Calculated properties

* reactant complex (RC) for the ligand-exchange reaction Nb(CH3)3Cl2 + Zn(C2H5)2 → Nb(C2H5)(CH3)3Cl + Zn(C2H5)Cl in the gas phase, spin-zero state: ωB97X-D3(BJ) distance between the Nb and Cl atoms whose bond is broken in the reaction 2.34 Å, Mayer bond order for the niobium–chlorine bond that undergoes cleavage in the reaction 1.06, distance between the Zn and C atoms whose bond is broken in the reaction 1.96 Å, Mayer bond order for the zinc–carbon bond that undergoes cleavage in the reaction 0.96, Nb–C distance (bond formed in the reaction) 4.01 Å, Mayer bond order (MBO) of the Nb–C bond created during the reaction 0.00
* intermediate in the gas-phase ligand-exchange reaction NbH2Cl3 + BH3 → NbH3Cl2 + BH2Cl, on the singlet surface, new bonds made with the old ones still present: ωB97X-D3(BJ) distance between the Nb and Cl atoms whose bond is broken in the reaction 2.48 Å, Mayer bond order for the niobium–chlorine bond that undergoes cleavage in the reaction 0.52, distance between the B and H atoms whose bond is broken in the reaction 1.27 Å, Mayer bond order for the boron–hydrogen bond that undergoes cleavage in the reaction 0.67, Nb–H distance (bond formed in the reaction) 1.97 Å, Mayer bond order (MBO) of the Nb–H bond created during the reaction 0.29